Computed values

PBEsol+D3(BJ) run on strontium trisulfide (SrS3) in Aea2, Lu(Sr), doped with 25% lutetium (remark: doubtful: the moment doesn't fit the electron count, so bands are partly filled on this k-mesh) finished: calculated energy gap between occupied and unoccupied states = 0.000 eV
DFT-LDA run on Cd2GeAs4 in Pnma, Ag substituting for Cd, 1 in 8 finished: calculated energy gap between occupied and unoccupied states = 0.000 eV
r2SCAN+D4 run on Al4PSb3 in R3m, neutral Sb vacancy (site 3 of 3), 32-atom cell finished: calculated energy gap between occupied and unoccupied states = 0.000 eV
HSE run on zinc tungstate (ZnWO4) in P2/c, Ge(W), substitution level 1/4 finished: calculated energy gap between occupied and unoccupied states = 2.151 eV, net spin magnetisation per cell = 2 μB, max. atomic spin moment m_s = 0.735 μB
GGA-PBEsol run on Ga2Al2N3P in Cmm2, Zn(Al), substitution level 1/8 finished: calculated energy gap between occupied and unoccupied states = 0.000 eV
DFT-LDA run on InGa4AsSb4 in Cm, neutral As(i), simulation box of 30 atoms finished: calculated energy gap between occupied and unoccupied states = 0.000 eV
GGA-PBEsol run on Ag2ZnSnS2Te2 in Fmm2 finished: calculated energy gap between occupied and unoccupied states = 0.000 eV
HSE run on CsRb2Ag3As2 in R-3m, neutral V(As), simulation box of 32 atoms finished: calculated energy gap between occupied and unoccupied states = 0.000 eV